{"compound": "GaB3N4", "space_group": "P-43m, #215", "method": "PBEsol+D3", "cell volume per atom [Å^3/atom]": 7.2}
{"compound": "Pb2K2Ge2O7", "space_group": "P-3, #147", "method": "MACE-MPA-0 (machine-learned potential)", "cell volume per atom [Å^3/atom]": 18.9}
{"compound": "Al4Sc2As5Se", "space_group": "C2, #5", "method": "HISS", "cell volume per atom [Å^3/atom]": 19.1}
{"compound": "Al4GaAsSb4", "space_group": "Imm2, #44", "method": "PET-OMat-S (machine-learned potential)", "cell volume per atom [Å^3/atom]": 28.8}
{"compound": "Sr2SH2", "space_group": "P-3m1, #164", "method": "PBEsol", "cell volume per atom [Å^3/atom]": 20.4}
{"compound": "Fe4Co", "space_group": "Fmmm", "method": "r2SCAN", "cell volume per atom [Å^3/atom]": 11.5}
{"compound": "NbCs2Br2I4", "space_group": "C2/m, #12", "method": "PET-OMat-S (machine-learned potential)", "cell volume per atom [Å^3/atom]": 44.9}
{"compound": "ordered Cd0.5Hg0.5Se", "space_group": "Cm, #8", "method": "HSE06", "cell volume per atom [Å^3/atom]": 29.3}
{"compound": "CoCuAl2", "space_group": "Cmme", "method": "r2SCAN", "cell volume per atom [Å^3/atom]": 12.1}
{"compound": "Au-Cu-In compound Au6CuIn2", "space_group": "P42/mnm, #136", "method": "PBEsol", "cell volume per atom [Å^3/atom]": 17.2}
{"compound": "La2ZnPtO6 (lanthanum zinc platinum oxide)", "space_group": "P21/c, #14", "method": "PBEsol", "cell volume per atom [Å^3/atom]": 12.4}
{"compound": "Mn2GeI6", "space_group": "P-31m, #162", "method": "rVV10", "remark": "not the ground state", "cell volume per atom [Å^3/atom]": 34.6}
{"compound": "Ti2NiP", "space_group": "P21/m", "method": "r2SCAN", "cell volume per atom [Å^3/atom]": 13.9}
{"compound": "Y-Ni-Sn compound YNi4Sn6", "space_group": "I-42m, #121", "method": "r2SCAN+rVV10", "cell volume per atom [Å^3/atom]": 19.1}
{"compound": "Ti-Nb-Ga compound TiNb2Ga2", "space_group": "P4/mbm, #127", "method": "MACE-MPA-0 (machine-learned potential)", "cell volume per atom [Å^3/atom]": 16.8}
{"compound": "Zr-Sc-Al compound ZrScAl6", "space_group": "Fm-3m, #225", "method": "r2SCAN", "cell volume per atom [Å^3/atom]": 17.0}